{"formula": "gas-phase Br-loss channel [MgClBr]⁺ → [MgCl]⁺ + Br", "xc": "ωB97M-V//ωB97X-D3(BJ)", "remark": "not checked against measurements", "dissociation energy at 0 K [eV]": 1.06}
{"formula": "layered hexagonal (held flat) Al0.83Sc0.17N with compensating vacancies on 4.17% of the cation sites and compensating vacancies on 4.17% of the N sites", "case": "stress-free, one quasi-random Al38Sc8N46 cell", "xc": "HSE06 on r2SCAN+rVV10 geometries", "remark": "not checked against measurements", "energy relative to the wurtzite phase [meV per formula unit]": 77.0}
{"formula": "BiCl3 adsorbed on bare Cu(111)", "case": "coverage 1.14 per nm², reacted: split into Bi (on Cu) and 3 × Cl (on Cu), 3 Bi-Cl bonds opened", "xc": "rev-vdW-DF2", "remark": "the same calculation in r2SCAN+rVV10 missed its lab check; other products may be lower", "E_ads for reactive adsorption from the gas phase (negative if exothermic) [eV]": -3.12}
{"formula": "decomposition of adsorbed NH to adsorbed atomic H and N on silicon-terminated IrSi(011) (b < a < c axis convention)", "xc": "r2SCAN+rVV10//rev-vdW-DF2", "remark": "the same calculation in rev-vdW-DF2 missed its lab check", "forward activation barrier from the adsorbed reactant [eV]": 1.61}
{"formula": "thermal ALD of Mo on Mo(110) from Mo(N(CH3)2)4, then NH3, then H2", "case": "doses: 10 Pa for 2 s then 100 Pa for 10 s then 100 Pa for 10 s, with 5 s purges", "xc": "a mean-field microkinetic model on r2SCAN+rVV10//rev-vdW-DF2 (worse than guessing on published processes)", "remark": "this model missed its lab check; the model has no sink for the precursor's carbon, so any that stays limits growth; saturation is unsure, as dense layers rebuild the surface; no growth of Mo, with solid C favoured; that may be false, as this functional puts deposition too far uphill; not yet steady", "net areal density of Mo atoms added per cycle at 200 °C [atoms/nm²]": 0.00, "net areal density of Mo atoms added per cycle at 300 °C [atoms/nm²]": 0.00}
{"formula": "initially clean α-Al2O3(0001) surface with 5.1 O atoms per nm² each replaced by 2 F", "case": "in-plane supercell area: 1.37 nm2", "xc": "r2SCAN+rVV10", "remark": "from a provisional projection", "⟨ICOHP⟩ of F–Al bonds, added F bound to 2 Al [eV]": -5.08, "avg. F-Al bond order from ICOBI, added F on 2 Al": 0.37}
{"formula": "tantalum silicide TaSi2", "sg": "P6_222", "case": "Ta_Si defect", "xc": "PBEsol + dilute-defect thermodynamics with r2SCAN vibrations", "remark": "not checked against measurements", "lg cd at thermal equilibrium, 400 °C, stoichiometric material, cd per lattice site": -22.3, "log₁₀ of the thermal-equilibrium defect concentration per lattice site at 400 °C for an 0.2 at.% Si excess": -41.6, "log₁₀ of the thermal-equilibrium defect concentration per lattice site at 400 °C for an 0.2 at.% Ta excess": -2.7}
{"formula": "reaction NiCl2* + SiI3* → NiCl* + SiClI3* on Ni-terminated δ-Ni2Si(100) (axes b < a < c)", "xc": "r2SCAN+rVV10//rev-vdW-DF2", "remark": "this method puts whole depositions too far uphill", "reaction energy relative to isolated adsorbed species, without coadsorbate interactions [eV]": 1.35}
{"formula": "SiHI on the Co/Si-terminated (100) surface of CoSi", "xc": "rev-vdW-DF2", "remark": "a bond is so stretched that an adsorbate may be little more than its pieces", "d(Si_ads–Co_surf), shortest [Å]": 2.32, "minimum Si(ads)-Si(surf) bond distance [Å]": 2.54, "d(H_ads–Co_surf), shortest [Å]": 1.55, "d(I_ads–Co_surf), shortest [Å]": 2.57, "Si-I bond length of the adsorbed species [Å]": 2.88}
{"formula": "loss of H⁺ from [MgCl(H2O)5]⁺ to give [MgCl(OH)(H2O)4] in water", "xc": "LC-ωPBE-D3(BJ)/SMD//B3LYP-D4 with no outer waters and a literature proton hydration energy", "remark": "the same calculation in ωB97M-V/SMD missed its lab check; the method's mean absolute error on like measurements is 4.1 log units", "acid ionization constant (pK_a) at 25 °C": 15.2}
{"formula": "Ru", "sg": "P6_3/mmc", "case": "vacancy-mediated copper diffusion, substitutional on the Ru site, paired with V_Ru", "xc": "PBEsol on r2SCAN geometries", "remark": "the same calculation in r2SCAN missed its lab check on differences between solutes", "Q with thermal equilibrium vacancies [eV]": 4.96, "activation energy for diffusion with a frozen-in vacancy concentration [eV]": 1.92}
{"formula": "bond scission in SiBr2I2* yielding SiBr2I* + I* on hexagonal MoSi2(10-11) terminated by Si atoms", "xc": "optB88-vdW//rev-vdW-DF2", "remark": "not checked against measurements; the surface itself rearranges", "reaction energy relative to isolated adsorbed species, without coadsorbate interactions [eV]": -1.35}
{"formula": "sodium–selenium neutral-atom pair in isolation", "case": "lowest-energy state found, with respect to the isolated atoms", "xc": "scalar-relativistic r2SCAN", "remark": "not checked against measurements", "V(r = 1.8 Å) [eV]": 1.399, "V(r = 2 Å) [eV]": -0.590, "V(r = 2.2 Å) [eV]": -1.807}
{"formula": "Ir", "sg": "Fm-3m", "case": "jump of one solute Cu atom into a neighboring Ir vacancy, 2.72 Å jump with fractional vector 0, 0.5, 0.5", "xc": "r2SCAN + a wind-force scattering model", "remark": "this method missed its lab check; the calculated sign isn't robust; its sign is often wrong in transition metals", "wind effective valence times resistivity, K, with the current parallel to the atomic jump (negative sign for a wind force along the electron flow) [μΩ·cm]": 4}
{"formula": "the gas-phase reaction Al(acac)Cl2 → Al(CH3)Cl2 + CH3C(O)CHCO", "case": "acac: acetylacetonate", "xc": "CCSD(T)//PBE0-D3(BJ)", "remark": "not checked against measurements", "ΔH_298K of reaction [kJ/mol]": 361.6}
{"formula": "interstitially incorporated Al in amorphous InGaZnO4", "case": "charge q = +3, average of all cells", "xc": "r2SCAN+rVV10 on r2SCAN geometries", "remark": "not checked against measurements; a learned potential made the glass; a lower path may be missing", "Em (10 Å, from lowest-energy site) [eV]": 3.34}